Computed values

| Crystal | System | Theory | Remark | Result |
|---|---|---|---|---|
| amorphous oxide of In and Zn in the atomic ratio 5:1 | O atom (bonded to 4 In; 2.94 Å from the defect) at an O vacancy (charge +2; the missing O was bonded to 4 In; nearest metals In at 2.3 Å, In at 2.7 Å, In at 2.7 Å, In at 2.9 Å and In at 3.5 Å) | DFT-r2SCAN | such values missed their lab check; a learned potential made the glass; includes a lasting rearrangement of the glass | ¹⁷O quadrupolar coupling constant C_Q 1.97 MHz; EFG tensor asymmetry 0.76 |
| amorphous oxide of Ga and Zn in the atomic ratio 1:5 | O atom (bonded to 1 Ga and 2 Zn; 2.98 Å from the defect) at interstitial H (charge -1; as a hydroxyl; nearest metals Ga at 2.2 Å, Ga at 2.5 Å, Zn at 2.6 Å, Zn at 2.6 Å and Zn at 2.9 Å) | HSE06 on r2SCAN geometries | such values missed their lab check; a learned potential made the glass; it may ionize in a larger cell; metals trap two of the electrons, and in HSE06 such forms are almost never as stable as charge +1 | ¹⁷O quadrupolar coupling constant C_Q 5.53 MHz |
| amorphous indium gallium zinc oxide with an atomic ratio of In:Ga:Zn = 1:3:2 | O atom (bonded to 1 In, 1 Ga and 2 Zn; 2.64 Å from the defect) at an O vacancy (charge +2; the missing O was bonded to 1 In, 2 Ga and 1 Zn; nearest metals In at 2.0 Å, Ga at 2.3 Å, Zn at 2.4 Å, Ga at 2.4 Å and In at 2.7 Å) | LAK on r2SCAN geometries | such values missed their lab check; a learned potential made the glass; includes a lasting rearrangement of the glass | ¹⁷O quadrupolar coupling constant C_Q 2.63 MHz |
| amorphous In-Ga-Zn oxide (In:Ga:Zn = 2:1:1) | O atom (bonded to 1 In and 2 Ga; 1.94 Å from the defect) at interstitial H (charge -1; as a hydroxyl; nearest metals Zn at 2.6 Å, Ga at 2.7 Å, In at 2.7 Å, In at 2.7 Å and Zn at 3.1 Å) | LAK on r2SCAN geometries | such values missed their lab check; a learned potential made the glass; it may ionize in a larger cell; metals trap two of the electrons, and in HSE06 such forms are almost never as stable as charge +1 | ¹⁷O quadrupolar coupling constant C_Q 4.94 MHz |
| amorphous indium gallium zinc oxide with an atomic ratio of In:Ga:Zn = 5:1:6 | O atom (bonded to 2 In and 2 Zn; 3.27 Å from the defect) at an O vacancy holding one H (charge +1; as H on metal; the missing O was bonded to 2 In and 2 Zn; nearest metals In at 1.8 Å, In at 2.1 Å, Zn at 2.4 Å, Zn at 2.7 Å and Zn at 2.9 Å) | DFT-r2SCAN | such values missed their lab check; a learned potential made the glass; includes a lasting rearrangement of the glass | ¹⁷O quadrupolar coupling constant C_Q -1.85 MHz; EFG tensor asymmetry 0.71 |
| amorphous oxide of In and Ga in the atomic ratio 2:1 | O atom (bonded to 4 In; 3.41 Å from the defect) at an O vacancy (charge 0; the missing O was bonded to 2 In and 1 Ga; nearest metals Ga at 1.6 Å, In at 1.9 Å, In at 2.6 Å, Ga at 3.1 Å and In at 3.6 Å) | LAK on r2SCAN geometries | such values missed their lab check; a learned potential made the glass | ¹⁷O quadrupolar coupling constant C_Q 1.40 MHz |
| amorphous InGaZnO4 with a low mass density of 4.75 g cm⁻³ | O atom (bonded to 2 In and 1 Zn; 3.96 Å from the defect) at an O vacancy holding one H (charge -1; as H on metal; the missing O was bonded to 2 In, 1 Ga and 1 Zn; nearest metals In at 1.7 Å, Ga at 2.0 Å, In at 2.4 Å, Zn at 2.7 Å and Zn at 3.4 Å) | HSE06 on r2SCAN geometries | such values missed their lab check; a learned potential made the glass; it may ionize in a larger cell; metals trap two of the electrons, and in HSE06 such forms are almost never as stable as charge +1 | ¹⁷O quadrupolar coupling constant C_Q 5.06 MHz |
| amorphous indium gallium zinc oxide with an atomic ratio of In:Ga:Zn = 3:1:1 | O atom (bonded to 3 In and 1 Ga; 2.88 Å from the defect) at an O vacancy with one H 4.0 Å away (charge -1; as H on metal; the missing O was bonded to 2 In and 2 Zn; the metals nearest to the vacant site are Ga at 1.6 Å, In at 1.6 Å, Zn at 2.1 Å, Ga at 3.2 Å and Zn at 3.4 Å) | HSE06 on r2SCAN geometries | such values missed their lab check; a learned potential made the glass; it may ionize in a larger cell; metals trap two of the electrons, and in HSE06 such forms are almost never as stable as charge +1 | ¹⁷O quadrupolar coupling constant C_Q -1.90 MHz |
| amorphous indium gallium zinc oxide with an atomic ratio of In:Ga:Zn = 1:4:1 | O atom (bonded to 1 In and 2 Ga; 3.75 Å from the defect) at interstitial H (charge -1; as a hydroxyl; nearest metals Ga at 2.3 Å, Ga at 2.5 Å, Ga at 2.5 Å, Ga at 2.9 Å and In at 3.3 Å) | DFT-r2SCAN | such values missed their lab check; a learned potential made the glass; metals trap two of the electrons, and in HSE06 such forms are almost never as stable as charge +1; includes a lasting rearrangement of the glass | ¹⁷O quadrupolar coupling constant C_Q 5.51 MHz; EFG tensor asymmetry 0.46 |
| amorphous oxide of In and Ga in the atomic ratio 3:1 | O atom (bonded to 1 In and 2 Ga; to 2 In and 2 Ga without the defect; 3.27 Å from the defect) at an O vacancy (charge +2; the missing O was bonded to 3 In and 1 Ga; nearest metals In at 1.9 Å, In at 2.2 Å, Ga at 2.4 Å, In at 2.6 Å and In at 3.3 Å) | LAK on r2SCAN geometries | such values missed their lab check; a learned potential made the glass | ¹⁷O quadrupolar coupling constant C_Q 2.60 MHz |
| amorphous oxide of Ga and Zn in the atomic ratio 2:1 | O atom (bonded to 1 Ga and 3 Zn; 3.44 Å from the defect) at interstitial H (charge -1; as a hydroxyl; nearest metals Ga at 2.4 Å, Zn at 2.5 Å, Zn at 3.1 Å, Ga at 3.1 Å and Zn at 3.2 Å) | HSE06 on r2SCAN geometries | such values missed their lab check; a learned potential made the glass; it may ionize in a larger cell; metals trap two of the electrons | ¹⁷O quadrupolar coupling constant C_Q -2.52 MHz |
| amorphous Ga-Zn oxide (Ga:Zn = 1:2) | O atom (bonded to 3 Ga and 1 Zn at 1.87 to 2.23 Å), defect-free, quenched sample 6 | DFT-r2SCAN | such values missed their lab check; a learned potential made the glass | ¹⁷O quadrupolar coupling constant C_Q 3.59 MHz; EFG tensor asymmetry 0.68 |
| amorphous Ga-Zn oxide (Ga:Zn = 5:1) | O atom (bonded to 3 Ga; 3.17 Å from the defect) at interstitial H (charge -1; as H on metal; nearest metals Ga at 1.7 Å, Zn at 1.7 Å, Ga at 3.0 Å, Ga at 3.1 Å and Ga at 3.2 Å) | DFT-r2SCAN | such values missed their lab check; a learned potential made the glass; usually not the lowest form at this charge; includes a lasting rearrangement of the glass | ¹⁷O quadrupolar coupling constant C_Q 4.93 MHz; EFG tensor asymmetry 0.44 |
| amorphous oxide of Ga and Zn in the atomic ratio 1:1 | O atom (bonded to 2 Ga and 1 Zn; 3.71 Å from the defect) at interstitial H (charge +1; as a hydroxyl; nearest metals Zn at 2.2 Å, Ga at 2.3 Å, Zn at 2.4 Å, Zn at 2.6 Å and Ga at 2.6 Å) | DFT-r2SCAN | such values missed their lab check; a learned potential made the glass | ¹⁷O quadrupolar coupling constant C_Q 4.45 MHz; EFG tensor asymmetry 0.46 |
| amorphous indium gallium zinc oxide with an atomic ratio of In:Ga:Zn = 2:3:1 | O atom (bonded to 1 In and 2 Ga; 2.91 Å from the defect) at interstitial H (charge +1; as a hydroxyl; nearest metals Ga at 2.4 Å, Ga at 2.5 Å, Ga at 3.2 Å, Ga at 3.2 Å and In at 3.5 Å) | LAK on r2SCAN geometries | such values missed their lab check; a learned potential made the glass; includes a lasting rearrangement of the glass; the sign means little, as η is near 1 | ¹⁷O quadrupolar coupling constant C_Q 2.92 MHz |
| amorphous indium gallium zinc oxide with an atomic ratio of In:Ga:Zn = 2:1:3 | O atom (bonded to 2 In and 1 Zn at 2.06 to 2.17 Å), pristine structure from quench run 7 | DFT-r2SCAN | such values missed their lab check; a learned potential made the glass | ¹⁷O quadrupolar coupling constant C_Q -2.15 MHz; EFG tensor asymmetry 0.13 |